When HfCl4 adsorbed on a full inhibitor layer of pinacolborane (bound by HBpin → BC6H12O2* + ½ H2; 2.7 per nm²) on bare W(110) (1.48 nm² cell) is calculated with rev-vdW-DF2//r²SCAN+rVV10 (remark: not checked against measurements; it binds more strongly between the inhibitors), the molecular ΔE_ads (negative for binding) is -0.39 eV. We ran r²SCAN+rVV10 on MoO2Cl2 adsorbed on a full inhibitor layer of (dimethylamino)dimethyl(3,3,3-trifluoropropyl)silane (bound by SiMe2(C2H4CF3)(NMe2) + H* → SiC5H10F3* + C2H7N; 2.1 per nm²) on amorphous SiO₂ with 4.1×10¹⁴ OH/cm² (1.45 nm² cell) (remark: not checked against measurements; one patch of a glass that a learned potential made; the slab has a lower form) and found that its molecular ΔE_ads (negative for binding) is -0.55 eV. When tricarbonyl(1,3-cyclohexadiene)ruthenium adsorbed on a full inhibitor layer of aniline (bound by aniline → C6H6N* + ½ H2; 5.4 per nm²) on Cu(111) (clean surface) (1.48 nm² cell) is calculated with r²SCAN+rVV10 (remark: not checked against measurements), the molecular ΔE_ads (negative for binding) is -0.45 eV. When MoO2Cl2 adsorbed on F-terminated TiN(111) (a full F monolayer on the sites of the next N layer) (0.93 nm² cell) is calculated with optB88-vdW//r²SCAN+rVV10 (remark: not checked against measurements; includes a rearrangement of the surface), the molecular ΔE_ads (negative for binding) is -0.29 eV. We ran HSE06-D3(BJ)//r²SCAN+rVV10 on MoO2Cl2 adsorbed on a full inhibitor layer of aniline (bound by aniline + OH* → C6H6N* + H2O; 4.6 per nm²), less one molecule per cell, on HfO₂(-111) (monoclinic, hydroxylated, terminal OH 2.3/nm², bridging OH 2.3/nm²) (1.31 nm² cell) (remark: not checked against measurements) and found that its molecular ΔE_ads (negative for binding) is -1.38 eV. When tricarbonyl(2,3-dimethylbutadiene)ruthenium adsorbed on Ru(0001) with 1 ML of H in fcc hollow sites (1.01 nm² cell) is calculated with r²SCAN+rVV10 (remark: not checked against measurements), the molecular ΔE_ads (negative for binding) is -0.69 eV. We ran rev-vdW-DF2//r²SCAN+rVV10 on tetrakis(dimethylamido)hafnium adsorbed on a full inhibitor layer of butylphosphonic acid (bound by BuPO3H2 → PC4H10O3* + H*; 2.8 per nm²) on wurtzite-type CoO(0001) surface with a bridging OH coverage of 5.7 nm⁻² (model of the native oxide of Co) (1.40 nm² cell) (remark: not checked against measurements; this method nearly closes the oxide's gap) and found that its molecular ΔE_ads (negative for binding) is -0.86 eV. We ran rev-vdW-DF2//r²SCAN+rVV10 on H2 adsorbed on amorphous Al₂O₃ with 7.2 OH/nm², functionalized by O-H* + MoO₂Br₂ → O-MoO₂Br* + HBr (1.11 nm² cell) (remark: not checked against measurements; one patch of a glass that a learned potential made; the slab has a lower form) and found that its molecular ΔE_ads (negative for binding) is -0.10 eV.